Simulation summary

According to r²SCAN, CaLa2Ni3Pt6 (R-3m) has a minimum Ni–Pt interatomic distance of 2.54 Å, a minimum La–Pt interatomic distance of 3.09 Å and a minimum Ca–Ni interatomic distance of 3.14 Å.
At the r2SCAN+rVV10 level, NbHPo2 (R3m) shows an average Bader volume of Nb of 14.4 Å3, an average Bader volume of H of 5.7 Å3 and an average Bader volume of Po of 34.0 Å3.
At the r²SCAN level, the Sr-Pd-Ag-In compound Sr2PdAg3In4 (P-4m2) shows a minimum Ag–In interatomic distance of 2.70 Å, a minimum Pd–In interatomic distance of 2.70 Å and a minimum Sr–Ag interatomic distance of 3.57 Å.
According to r²SCAN, Ca3LaGe2 (Pmc21) has a minimum Ca–Ge interatomic distance of 2.96 Å and a minimum La–Ge interatomic distance of 3.15 Å.
According to r²SCAN, the Ta-Nb-Ir compound TaNb3Ir4 (Pmma) has a minimum Nb–Ir interatomic distance of 2.77 Å and a minimum Ta–Ir interatomic distance of 2.77 Å.
According to r2SCAN+rVV10, CdAt3 (C2) has an average Bader volume of Cd of 23.9 Å3 and an average Bader volume of At of 50.6 Å3.
At the r2SCAN+rVV10 level, the calcium cerium thorium phosphide Ca3CeTh2P6 (C2/m) shows a me* of 8.30 mₑ.
At the r2SCAN+rVV10 level, C13H10CdFNO5 (P-1) shows a B/G ratio of 2.32, a longitudinal sound velocity vL of 3.46 km s⁻¹, a sound velocity vT (shear mode) of 1.81 km s⁻¹, a mean acoustic wave velocity of 2.03 km s⁻¹, a T_Debye of 278 K and a minimum lattice thermal conductivity of 0.84 W m⁻¹ K⁻¹.
According to r²SCAN, the Y-Co-Ni compound Y12Co6Ni (Im-3) has a Curie temperature of 166 K, a mean-field critical temperature of 347 K, a Weiss temperature of 347 K and a magnon bandwidth of 304 meV.
According to r²SCAN, CsRbZnF5 (Pmmm) has a hole mass along the a-axis of 0.84 mₑ and a hole effective mass along the b axis of 20 mₑ.
At the r²SCAN level, the sodium calcium lutetium hydride NaCaLuH6 (P-6) shows a hydrostatic pressure coefficient of the energy gap of 6.9 meV/GPa, a theoretical volumetric deformation potential of the energy gap of -0.36 eV, a theoretical logarithmic volume derivative of the minimum direct bandgap of -0.35 eV and a bulk modulus of 51.9 GPa.
According to r2SCAN shifted to the HSE06 gap, the calcium titanium oxide CaTi2O5 (Pmmn) has a long-wavelength limit of the optical refractive index n∞ of 1.97, an ε_inf of 3.89, an index of refraction at 589 nm of 2.01, a birefringence in the long-wavelength limit of 0.125, a double refraction for 589 nm light of 0.130 and a νd of 33.
At the r²SCAN level, LaCo6Sn4 (P-6m2) shows a n(La 5d) per atom summed over filled states of 2.5, an EF-referenced center of mass of the occupied La 5d partial DOS of -2.46 eV, a n(La 4f) per atom summed over filled states of 0.2, an EF-referenced center of mass of the occupied La 4f partial DOS of -1.50 eV, a n(Co 3d) per atom summed over filled states of 7.8 and an EF-referenced center of mass of the occupied Co 3d partial DOS of -2.31 eV.
According to HSE, SrB2O2(OH)4 (C2/c) has a theoretical E_gap of 7.2 eV.
At the r²SCAN level, the Ti-Ru-In compound Ti5Ru4In (P4/mmm) shows a minimum Ti–Ru interatomic distance of 2.64 Å and a minimum Ti–In interatomic distance of 2.97 Å.
According to r2SCAN shifted to the HSE06 gap, K2Cu(SeO3)2 (C2/m) has a direct absorption onset at α = 1 μm⁻¹ of 4.13 eV, a theoretical excess of the optical onset over the energy gap of 0.09 eV, a direct absorption onset at α = 10 μm⁻¹ of 4.14 eV, an absorption coefficient at 589 nm from direct transitions of 0.00 per μm and an ideal solar cell efficiency for a 0.5 μm thick absorber with direct absorption only of 0.0 %.
At the r2SCAN+rVV10 level, gold difluoride (Cmce) shows a theoretical minimum direct band gap of 0.98 eV and a theoretical electronic band gap Eg with SOC included of 0.59 eV.
According to r²SCAN, the Ti-Zn-In compound TiZn2In (P4/mmm) has a volume per atom of 16 Å³ per atom.
According to r²SCAN, the Hf-Ti-In compound HfTiIn2 (P4/mmm) has a Hf 5d partial density of states at the Fermi level per eV per Hf atom of 0.76, a Ti 3d partial density of states at the Fermi level per eV per Ti atom of 0.84, an In 5s partial density of states at the Fermi level per eV per In atom of 0.013 and an In 5p partial density of states at the Fermi level per eV per In atom of 0.14.
According to r2SCAN+rVV10, Bi6GeTe10 (R-3m) has a n(Te 5s) per atom summed over filled states of 1.9, a mean energy of the filled tellurium 5s states measured from the valence band edge of -10.84 eV, a n(Te 5p) per atom summed over filled states of 4.3 and a mean energy of the filled tellurium 5p states measured from the valence band edge of -2.35 eV.
At the r²SCAN level, the Sr-Ca-Al compound Sr2CaAl9 (R-3m) shows a density of states at the Fermi energy of 0.41 per eV per atom.
According to r²SCAN, the yttrium iridium oxide Y6Ir2O (P2_1/c) has a second-order elastic constant C46 of -1.4 GPa.
According to r²SCAN, ScAl2CON (R-3m) has an in-plane (ab) hole effective mass of 0.39 mₑ.
According to r²SCAN, the Hf-Co-Ir-Al compound HfCoIrAl (F-43m) has a bulk elastic modulus of 198 GPa.